Computed values

Bi2SbTe3 (space group P-3m1); r2SCAN+D4; volumetric mass density: 7.40 g/cm³; decomposition energy (negative if stable): 8 meV per atom; DOS at EF: 0.02 per eV per atom
Ba₄In₂Te₂Se₅ (space group P4/mbm, No. 127); r2SCAN meta-GGA; volumetric mass density: 5.50 g/cm³; decomposition energy (negative if stable): 0 meV per atom; cohesive energy of the solid: 4.03 eV per atom
Zr2SeS2 (space group Fddd); r2SCAN+rVV10; volumetric mass density: 5.10 g/cm³; decomposition energy (negative if stable): 16 meV per atom; cohesive energy of the solid: 5.94 eV per atom; DOS at EF: 0.45 per eV per atom
Zr2TiC2 (space group C2/m); r2SCAN meta-GGA; volumetric mass density: 5.80 g/cm³; decomposition energy (negative if stable): 65 meV per atom; cohesive energy of the solid: 7.08 eV per atom; DOS at EF: 0.35 per eV per atom
Gd₂MoO₆ (space group C2/c, No. 15); r2SCAN+rVV10; volumetric mass density: 7.16 g/cm³; decomposition energy (negative if stable): -58 meV per atom; cohesive energy of the solid: 6.72 eV per atom
wolframite-type InNbO₄; r2SCAN meta-GGA; volumetric mass density: 6.22 g/cm³; decomposition energy (negative if stable): -54 meV per atom; cohesive energy of the solid: 5.88 eV per atom
ordered Ge₀.₁₈₇₅Si₀.₈₁₂₅ (space group P1, No. 1); r2SCAN meta-GGA; volumetric mass density: 2.94 g/cm³; decomposition energy (negative if stable): 5 meV per atom; cohesive energy of the solid: 4.52 eV per atom
FeAsO₄ (space group Pnma, No. 62); r2SCAN+U; volumetric mass density: 4.54 g/cm³; decomposition energy (negative if stable): -29 meV per atom [measured: FeAsO4 (monoclinic, P21/c): density 4.32 g/cm³ (single crystal, specific gravity)]
Cu6SnWS8 (space group P-4m2); r2SCAN meta-GGA; volumetric mass density: 5.21 g/cm³; decomposition energy (negative if stable): 51 meV per atom; cohesive energy of the solid: 4.08 eV per atom [measured: Cu6SnWS8 (kiddcreekite, cubic, F-43m): density 4.88 g/cm³ (X-ray density)]
V3AlC2 (space group P63/mmc); r2SCAN meta-GGA; volumetric mass density: 5.19 g/cm³; decomposition energy (negative if stable): 4 meV per atom; cohesive energy of the solid: 6.08 eV per atom; DOS at EF: 0.49 per eV per atom
NaGaSi₂O₆ (space group C2/c, No. 15); r2SCAN+rVV10; volumetric mass density: 3.93 g/cm³; decomposition energy (negative if stable): -43 meV per atom; cohesive energy of the solid: 5.81 eV per atom
Ba₃Ga₂O₆ (space group I4/mmm, No. 139); r2SCAN meta-GGA; volumetric mass density: 6.33 g/cm³; decomposition energy (negative if stable): 80 meV per atom; cohesive energy of the solid: 5.16 eV per atom
Sc₈ZrN₆ (space group C2/m, No. 12); r2SCAN meta-GGA; volumetric mass density: 4.19 g/cm³; decomposition energy (negative if stable): 39 meV per atom; cohesive energy of the solid: 6.17 eV per atom; DOS at EF: 0.37 per eV per atom
BaTbAgTe3 (space group Cmcm); r2SCAN meta-GGA; volumetric mass density: 6.63 g/cm³; decomposition energy (negative if stable): -30 meV per atom
Y16Al15RuO48 (space group P-1); r2SCAN0; volumetric mass density: 5.54 g/cm³; decomposition energy (negative if stable): 7 meV per atom
Fe₇Ti₃O₁₅ (space group Cc, No. 9); r2SCAN+U; volumetric mass density: 4.95 g/cm³; decomposition energy (negative if stable): 30 meV per atom
rock-salt LaS; r2SCAN+rVV10; volumetric mass density: 5.62 g/cm³; decomposition energy (negative if stable): -146 meV per atom; cohesive energy of the solid: 6.10 eV per atom; DOS at EF: 0.57 per eV per atom [measured: density 5.61 g/cm³ (cubic, 298 K), cohesive energy 281 kcal/mol (298 K)]
KMo₂SbO₈ (space group P1̄, No. 2); r2SCAN meta-GGA; volumetric mass density: 4.29 g/cm³; decomposition energy (negative if stable): -4 meV per atom; cohesive energy of the solid: 5.15 eV per atom
Tb2Ni2Sn (space group Immm); r2SCAN meta-GGA; volumetric mass density: 9.29 g/cm³; decomposition energy (negative if stable): 12 meV per atom; DOS at EF: 0.63 per eV per atom
Lu₂RuAl₄Ge₂ (space group I4/mmm, No. 139); r2SCAN meta-GGA; volumetric mass density: 7.03 g/cm³; decomposition energy (negative if stable): 4 meV per atom; cohesive energy of the solid: 4.81 eV per atom; DOS at EF: 0.36 per eV per atom
Ag2MgGeSe2S2 (space group C2); r2SCAN meta-GGA; volumetric mass density: 4.62 g/cm³; decomposition energy (negative if stable): 58 meV per atom; cohesive energy of the solid: 3.37 eV per atom
CsCl-type NdZn; r2SCAN meta-GGA; volumetric mass density: 7.05 g/cm³; decomposition energy (negative if stable): -16 meV per atom; DOS at EF: 1.04 per eV per atom
LaRu₃B₂ (space group P6/mmm, No. 191); DFT (PBEsol); volumetric mass density: 9.65 g/cm³; decomposition energy (negative if stable): 2 meV per atom; DOS at EF: 0.62 per eV per atom
YSiO (space group P4/nmm, No. 129); DFT (PBEsol); volumetric mass density: 4.22 g/cm³; decomposition energy (negative if stable): 128 meV per atom; DOS at EF: 0.21 per eV per atom